Li₂CrO₂ (space group Immm) was studied in r²SCAN+U, where its net magnetic moment μ equals 0.00 μB/atom.

Within r²SCAN+rVV10 shifted to the HSE06 gap, KLi₂OsBr₈ (space group P1̄) is found to have a static refractive index n(0) of 2.37, an ε_inf of 5.64, an index of refraction at 589 nm of 1.61, a birefringence Δn at long wavelengths of 0.260, a 589 nm birefringence of 0.864 and a direct absorption onset at α = 1 μm⁻¹ of 1.20 eV.

RbCaBrCl₂ (space group P4mm) was studied in r²SCAN+rVV10, where its m* of holes parallel to the (001) plane equals 3.7 m0 and its c-axis hole mass m_h,c equals 1.1 m0.

V₂MoCo (space group P4/mmm) was studied in r²SCAN, where its reflectance trough wavelength equals 440 nm and its reflectivity at the dip wavelength equals 57 %.

Rh₂TaGe (space group I4/mmm) was studied in r²SCAN, where its Fermi-level density of states equals 0.52 per eV per atom.

FrAlP₂S₇ (space group C2) was studied in r²SCAN+rVV10 shifted to the HSE06 gap, where its 589 nm index of refraction with vibration direction nearly normal to (001) equals 2.16, its RI at 589 nm (along b) equals 2.27 and its n (λ = 589 nm, E at 5° to a) equals 2.34.

Within r²SCAN, MoPt2 (space group Immm) is found to have a ratio of absorption cross-section to particle volume for a small sphere suspended in water at wavelengths of 400 to 700 nm of 6.9 μm²/μm³ and a ratio of absorption cross-section to particle volume for a small sphere suspended in water at wavelengths of 700 to 1350 nm of 3.1 μm²/μm³.

Na₂LiCdBr₅ (space group Cmc2₁) was studied in r²SCAN + spin-orbit coupling, where its VB spin splitting equals 16 meV, its linear-in-k valence-band spin-splitting parameter equals 0.19 eV Å and its spin splitting Δ_CB equals 0.00 meV.

Within r²SCAN, ReO2 (space group Pbcn) is found to have an elastic stiffness constant C44 of 167 GPa, an elastic stiffness constant C55 of 222 GPa and an elastic stiffness constant C66 of 276 GPa.

BaSr2CaPt (space group P4/mmm) was studied in r²SCAN, where its V/N equals 42.8 Å3/atom.

K₂TlCuF₆ (space group Fm3̄m) was studied in HSE06, where its calculated VBM–CBM gap equals 0.76 eV.

Hf₂Ir₆B (space group Fm3̄m) was studied in r²SCAN, where its shortest Ir–B bond length equals 2.07 Å and its shortest Hf–Ir bond length equals 2.85 Å.

CrTiSnO₆ (space group P4₂nm) was studied in r²SCAN+U, where its effective mass of conduction electrons within the a–b plane equals 6.5 m0 and its conduction-band effective mass along c equals 11 m0.

Within r²SCAN, La₂Y₃Mg (space group P1̄) is found to have an average QTAIM atomic volume of La of 37.8 Å3, an average QTAIM atomic volume of Y of 30.0 Å3 and an average QTAIM atomic volume of Mg of 32.4 Å3.

Within r²SCAN, Ti₃NbZn₂ (space group P4/mmm) is found to have a ρλ along the worst axis of 43.1 ×10⁻¹⁶ Ω m².

Within r²SCAN + spin-orbit coupling, RbAgCdTe₂ (space group I4̄m2) is found to have a r2SCAN gap with SOC of 1.19 eV.

Ag2Au5Zn (space group I4/mmm) was studied in r²SCAN, where its shear modulus equals 24.7 GPa, its Young's modulus equals 70.0 GPa, its ν equals 0.41, its volumetric mass density equals 15.4 g/cm³, its hydrostatic bulk modulus equals 136 GPa and its universal elastic anisotropy (A_U) equals 0.75.

Within r²SCAN, Y₂NiRh₃ (space group R3̄m) is found to have an EFG tensor eigenvalue V_zz for Y of 0.05 ×10²¹ V/m², an EFG asymmetry parameter η at the Y site of 0.00, an EFG tensor eigenvalue V_zz for Ni of -1.13 ×10²¹ V/m², an EFG asymmetry parameter η at the Ni site of 0.00, a Ni NQCC (absolute value) of 4.43 MHz and a maximum nickel nuclear quadrupole resonance (NQR) frequency of 2.21 MHz.

Sr₂Ir₂O₇ (space group Fd3̄m) was studied in r²SCAN, where its per-atom electron population of the occupied Ir(5d) states equals 6.4, its band center ε_5d − E_F of occupied Ir states equals -4.09 eV, its per-atom electron population of the occupied O(2p) states equals 4.9 and its band center ε_2p − E_F of occupied O states equals -3.43 eV.

Cs₂KAu₃Bi₂ (space group R3̄m) was studied in HSE06, where its calculated VBM–CBM gap equals 1.50 eV.

Within r²SCAN, Mg₂ZrZn₃ (space group P4/mmm) is found to have an ε″ (interband, 3 eV) of 18 and an ε″ (interband, 5 eV) of 3.4.

Within r²SCAN, Ti₂NiGa₃ (space group Pmm2) is found to have a ratio of absorption cross-section to particle volume for a small sphere suspended in water at wavelengths of 400 to 700 nm of 12 μm²/μm³ and a ratio of absorption cross-section to particle volume for a small sphere suspended in water at wavelengths of 700 to 1350 nm of 4.9 μm²/μm³.

Y6SnTe3Se2 (space group C2/m) was studied in r²SCAN+rVV10, where its ε″ (interband, 0.5 eV) equals 23, its ε″ (interband, 0.75 eV) equals 9.0, its ε″ (interband, 1 eV) equals 16, its ε″ (interband, 1.25 eV) equals 7.9, its ε″ (interband, 1.5 eV) equals 5.2 and its ε″ (interband, 2 eV) equals 6.3.

Within r²SCAN+rVV10, K₂MnNp₂Se₆ (space group C2/m) is found to have an electron effective mass along the b axis of 15 m0 and a conduction-band effective mass along a of 24 m0.